First-principles data

B1 Ga1 P2 [No. 156], -1.6% biaxial strain in the (0001) plane
functional: PET-OMat-S (machine-learned potential)
lowest optical phonon at the zone centre (negative if imaginary): 103.0 cm⁻¹

SrAgAs [P63/mmc]
functional: DFT-LDA
lowest optical phonon at the zone centre (negative if imaginary): 46.28 cm⁻¹

InAlPSb [Pmm2], -2% biaxial strain in the (001) plane
functional: revPBE+D3(BJ)
lowest optical phonon at the zone centre (negative if imaginary): 50.11 cm⁻¹

B2 MgSc [Pm-3m], +2% uniaxial strain along [110], other dimensions held
functional: r²SCAN
lowest optical phonon at the zone centre (negative if imaginary): 254.3 cm⁻¹

N7 Ti1 Zr6 [No. 166]
functional: PET-OMat-S (machine-learned potential)
lowest optical phonon at the zone centre (negative if imaginary): 78.13 cm⁻¹

argutite (germanium dioxide), started as rutile
functional: GGA-PBE
lowest optical phonon at the zone centre (negative if imaginary): 151.6 cm⁻¹

Hf2 Nb1 Si4 Ta1 [No. 47]
functional: GGA-PBEsol
lowest optical phonon at the zone centre (negative if imaginary): 42.92 cm⁻¹

B2AsSb [P-4m2]
functional: GGA-PBEsol
lowest optical phonon at the zone centre (negative if imaginary): 153.4 cm⁻¹

CaCoF4 [Cmmm]
functional: PET-OMat-S (machine-learned potential)
lowest optical phonon at the zone centre (negative if imaginary): 34.60 cm⁻¹

ThRh3 [Pm-3m]
functional: r²SCAN
lowest optical phonon at the zone centre (negative if imaginary): 108.2 cm⁻¹

rock-salt sodium bromide [No. 225], +3% uniaxial strain along [001], other dimensions held
functional: GGA-PBE
lowest optical phonon at the zone centre (negative if imaginary): 90.27 cm⁻¹
mean electronic relative permittivity: 2.801
long-wavelength refractive index (mean over directions): 1.674
birefringence (extraordinary less ordinary index): 0.000
expt.: unstrained NaBr (Fm-3m): electronic permittivity 2.62 (square of refractive index, labelled sodium D line), refractive index 1.613 (extrapolated to infinite wavelength)

B2 Co3 Hf2 Pt3 [No. 99]
functional: MACE-MPA-0 (machine-learned potential)
lowest optical phonon at the zone centre (negative if imaginary): -27.33 cm⁻¹

Co2 Fe1 Pt1 [No. 10]
functional: EAM (force field)
lowest optical phonon at the zone centre (negative if imaginary): 83.29 cm⁻¹

Cd1 Mg2 O4 Zn1 [No. 123], at 3 GPa
functional: PET-MAD-S 1.6 (machine-learned potential)
lowest optical phonon at the zone centre (negative if imaginary): 119.1 cm⁻¹

F1 Ga2 Sb1 [No. 166]
functional: PET-MAD-S 1.6 (machine-learned potential)
lowest optical phonon at the zone centre (negative if imaginary): -147.5 cm⁻¹

Sr2HfTiO6 [P4/m]
functional: SevenNet-0 (machine-learned potential)
lowest optical phonon at the zone centre (negative if imaginary): -249.2 cm⁻¹